First-principles data

compound & space group & theory & bulk modulus [GPa] \\
\hline
Cs$_2$NaP$_3$O$_9$ & P2$_1$3 & r²SCAN & 20 \\
SrLu3AlSiO9 & P21/c & r²SCAN & 138 \\
LaZn$_2$Ga$_2$ & I4/mmm & PBEsol & 83 \\
Li$_2$PdH$_4$ & I4/mmm & PBEsol & 62 \\